{"formula": "NiRh7Pd2", "sg": "C2, monoclinic", "xc": "r2SCAN+rVV10", "remark": "doubtful: it includes the strain energy of another functional's geometry", "formation enthalpy [eV per atom]": 0.07}
{"formula": "tetragonal Ba2YTaO6", "xc": "PET-OMAD-S+D3(BJ) (machine-learned potential)", "average volume per atom [Å^3/atom]": 14.6}
{"formula": "CsMgTlTe2", "sg": "C2/m", "xc": "HSEsol", "calculated direct band gap [eV]": 2.313}
{"formula": "V4MoMn5(101) surface", "sg": "P4/mmm, tetragonal", "case": "11.2 Å film", "xc": "r2SCAN+rVV10", "density of states within about 0.2 eV of the Fermi energy [states/eV per atom]": 0.608}